First-principles data

Crystal	Symmetry	System	Method	Result
Cs2AgAuTe2	P-6m2	Sr substituting for Cs, 1 in 8	r2SCAN	computed E_LUMO − E_HOMO 0.000 eV
rhombohedral KBiSeTe	R3m	-	PBEsol	G_Hill 17.63 GPa; polycrystalline Young's modulus (Hill) 44.45 GPa; elastic stiffness constant C11 59.49 GPa; elastic stiffness constant C12 16.83 GPa; elastic stiffness constant C13 20.18 GPa
Fe12PtPd3	Im-3m	Au substituting for Pd, 1 in 6	PBEsol	substitution energy E_sub 0.1 eV
Ni5Ge	C2/m	-	r2SCAN+rVV10	net spin moment 0.3 μ_B/atom
(11-20)-oriented rhombohedral BaAgF6 surface	R-3m	7.5 Å thin film	v2-sregTM	electron work function 7.7 eV
monoclinic Hf8C4N3	C2/m	Ti incorporated on the Hf sublattice (next to 4 C and 1 N), 1 in every 16 substituted	BEEF-vdW	DOS near EF (about ±0.4 eV) 0.254 states/eV per atom
PbSO3	P21/m	-	PBEsol	computed minimum direct energy gap 3.260 eV
monoclinic MgPb6S7	C2/m	-	r2SCAN	hole effective mass (harmonic mean over directions) 0.286 m_0
Sc6Ru5Sn	Immm	(001) surface, 6.8 Å film	HSE06	computed energy gap 0.0 eV
(100)-oriented tetragonal TaNb2As surface	I-4	10.3 Å thin film	r2SCAN	specific surface energy 2.2 J/m2
(100)-oriented tetragonal FeCoZn surface	I4mm	11.4 Å thin film	r2SCAN	specific surface energy 2.1 J/m2
In5GaAs3Sb3	P3m1	neutral In interstitial, 36-atom cell	r2SCAN	maximum host-atom displacement Δr_max 0.278 angstrom